Computed values

At the DFT-PBEsol level, hexagonal ZrNi₆Si₄ (space group P6̄m2) shows a lowest Γ-point phonon frequency excluding acoustic modes (imaginary reported as negative) of 108.8 cm-1.
At the DFT-PBEsol level, cubic BeZn₃Te₄ (space group P4̄3m) (under biaxial strain of -3% in the (001) plane) shows a lowest Γ-point phonon frequency excluding acoustic modes (imaginary reported as negative) of 47.72 cm-1, a relative permittivity εr (electronic contribution, averaged over directions) of 8.636, a long-wavelength index of refraction (isotropic average) of 2.939 and a double refraction (ne − no) of 0.066.
At the DFT (r2SCAN) level, orthorhombic AgAlO₂ (space group Pna2₁) (sheared by +3.6% between the [001] and [010] axes) shows a lowest Γ-point phonon frequency excluding acoustic modes (imaginary reported as negative) of 49.31 cm-1, a relative permittivity εr (electronic contribution, averaged over directions) of 3.861 and a long-wavelength index of refraction (isotropic average) of 1.965.
According to DFT-PBEsol, rhombohedral Ca₂CdTeO₆ (space group R3) has a lowest Γ-point phonon frequency excluding acoustic modes (imaginary reported as negative) of 120.6 cm-1, a relative permittivity εr (electronic contribution, averaged over directions) of 4.231, a long-wavelength index of refraction (isotropic average) of 2.057 and a double refraction (ne − no) of -0.019.